DFT results

Compound  Symmetry  System  Functional  Remark  Result  measured
ordered Ga0.5Al0.5Sb  P-4m2  -  DFT (r2SCAN)  -  lowest Γ-point phonon frequency excluding acoustic modes (imaginary reported as negative) 65.01 cm^-1  -
antifluorite K2S  -  -  DFT-PBE  -  lowest Γ-point phonon frequency excluding acoustic modes (imaginary reported as negative) 123.5 cm^-1; direction-averaged optical dielectric constant 3.100; polarization-averaged long-wavelength refractive index 1.761; extraordinary minus ordinary refractive index 0.000  -
Ti4CN3  Pm-3m  at 2.5 GPa  PET-MAD-S 1.6 (machine-learned potential)  -  lowest Γ-point phonon frequency excluding acoustic modes (imaginary reported as negative) 218.1 cm^-1  -
L10 TiGa  P4/mmm  -  DFT-PBEsol  -  lowest Γ-point phonon frequency excluding acoustic modes (imaginary reported as negative) 199.7 cm^-1  -
MgZnCo2F10  C2  -  SevenNet-0 (machine-learned potential)  -  lowest Γ-point phonon frequency excluding acoustic modes (imaginary reported as negative) 12.76 cm^-1  -
LaY  P-6m2  external pressure of 8 GPa  DFT-PBE  -  lowest Γ-point phonon frequency excluding acoustic modes (imaginary reported as negative) 49.00 cm^-1  -
ordered HgS0.5Se0.5  P3m1  -  PBE+D3(BJ)  -  lowest Γ-point phonon frequency excluding acoustic modes (imaginary reported as negative) 11.92 cm^-1  -
AuInSb2  R3m  -  PET-MAD-S 1.6 (machine-learned potential)  -  lowest Γ-point phonon frequency excluding acoustic modes (imaginary reported as negative) 32.21 cm^-1  -
La2Ag4MgCd  P4/mmm  -  PET-MAD-S 1.6 (machine-learned potential)  -  lowest Γ-point phonon frequency excluding acoustic modes (imaginary reported as negative) -25.48 cm^-1  -
cubic O3SrTi  -  under biaxial strain of +1.6% in the (001) plane  DFT-PBE  -  lowest Γ-point phonon frequency excluding acoustic modes (imaginary reported as negative) -210.6 cm^-1; direction-averaged optical dielectric constant 6.405  unstrained O3SrTi (Pm-3m): electronic permittivity 6.2 (square of refractive index)
AlB2-type B2Sc  -  -1.5% [1-100] uniaxial strain, lateral dimensions fixed  DFT (r2SCAN)  -  lowest Γ-point phonon frequency excluding acoustic modes (imaginary reported as negative) 420.7 cm^-1  -
BiVO4  P-4m2  -  SevenNet-0 (machine-learned potential)  doubtful: it relaxed to a cell whose proportions differ from the given one's by over 8%  lowest Γ-point phonon frequency excluding acoustic modes (imaginary reported as negative) -185.2 cm^-1  -